[DFT (PBEsol)] AsSiTa (P4/nmm, No. 129), neutral arsenic interstitial, 24-atom cell: density of states within about 0.4 eV of the Fermi level = 0.336 states/eV per atom
[revPBE+D3(BJ)] Na2HgSn (F-43m): density of states within about 0.4 eV of the Fermi level = 0.183 states/eV per atom
[DFT (r2SCAN)] In4GaSb5 (Cm): density of states within about 0.4 eV of the Fermi level = 0.023 states/eV per atom
[GFN1-xTB (tight binding)] MoNb2S8Ti (Pm, No. 6): density of states within about 0.4 eV of the Fermi level = 1.106 states/eV per atom, highest zone-centre vibration of the computed cell = 346.4 cm⁻¹
[WC] CoNiSi4 (P4/mmm, No. 123): density of states within about 0.4 eV of the Fermi level = 0.203 states/eV per atom
[DFT (r2SCAN)] InMg5 (P-62m, No. 189): density of states within about 0.4 eV of the Fermi level = 0.360 states/eV per atom
[DFT (PBEsol)] RhAuPb4 (I422): density of states within about 0.4 eV of the Fermi level = 0.501 states/eV per atom
[GFN1-xTB (tight binding)] C6NbSi5 (P3m1, No. 156): density of states within about 0.4 eV of the Fermi level = 0.269 states/eV per atom
[DFT-LDA] CoCdSb2S2 (Pm), P substituting for S (next to 2 Cd, 1 Co and 1 Sb), 1 in 8: density of states within about 0.4 eV of the Fermi level = 0.406 states/eV per atom
[DFT (PBE)] AsInMo6 (Pm-3, No. 200), neutral indium vacancy defect, 32-atom cell: density of states within about 0.4 eV of the Fermi level = 0.556 states/eV per atom
[PBE+D3(BJ)] HfSTe (P3m1, No. 156), tellurium-site arsenic, 1 in 9: density of states within about 0.4 eV of the Fermi level = 0.198 states/eV per atom
[AM05] rutile vanadium dioxide (P4_2/mnm, No. 136): density of states within about 0.4 eV of the Fermi level = 0.540 states/eV per atom, spin polarisation near the Fermi level = 68.91 %, largest spin moment on one atom = 0.978 μB
[DFT (PBEsol)] NiRu2 (P-3m1, No. 164), ruthenium-site cobalt, 5.56% Co: density of states within about 0.4 eV of the Fermi level = 1.324 states/eV per atom, spin polarisation near the Fermi level = -1.40 %, net spin moment of the cell = 0.978 μB, largest spin moment on one atom = 0.462 μB
[DFT (PBE)] CrGe3La (P6_3/mmc, No. 194), chromium-site nickel, 16.7% Ni: density of states within about 0.4 eV of the Fermi level = 0.449 states/eV per atom, spin polarisation near the Fermi level = -2.97 %, net spin moment of the cell = 7.366 μB, largest spin moment on one atom = 1.755 μB
[AM05] AlB4Mg (Immm, No. 71): density of states within about 0.4 eV of the Fermi level = 0.142 states/eV per atom
[DFT (PBEsol)] C11b tungsten disilicide, under -3.6% of biaxial strain in the (001) plane: density of states within about 0.4 eV of the Fermi level = 0.150 states/eV per atom
[DFT-LDA] C4TaTiV2 (P2/c, No. 13): density of states within about 0.4 eV of the Fermi level = 0.431 states/eV per atom
[DFT (PBEsol)] Ta2BP (R-3m): density of states within about 0.4 eV of the Fermi level = 0.375 states/eV per atom
[optB88-vdW] Ba2NbO6Sn (P4/mmm, No. 123), neutral barium vacancy defect, 30-atom cell (remark: doubtful): density of states within about 0.4 eV of the Fermi level = 0.052 states/eV per atom
[AM05] Fe3Ni (Fm-3m, No. 225), nickel-site silver, 1 in 8: density of states within about 0.4 eV of the Fermi level = 1.080 states/eV per atom, spin polarisation near the Fermi level = -51.02 %, net spin moment of the cell = 67.53 μB, largest spin moment on one atom = 2.660 μB
[DFT (r2SCAN)] Ti3AlC2 (P63/mmc), P substituting for C, 8.33% P: density of states within about 0.4 eV of the Fermi level = 0.325 states/eV per atom
[LAK] C2SiTa (P6_3mc, No. 186), carbon-site nitrogen (3-fold site), 25% N: density of states within about 0.4 eV of the Fermi level = 0.285 states/eV per atom
[DFT-LDA] GeNi4Si3 (R3, No. 146): density of states within about 0.4 eV of the Fermi level = 0.366 states/eV per atom
[PBE+D3(BJ)] rocksalt lanthanum arsenide (Fm-3m, No. 225), lanthanum-site calcium, 12.5% Ca: density of states within about 0.4 eV of the Fermi level = 0.326 states/eV per atom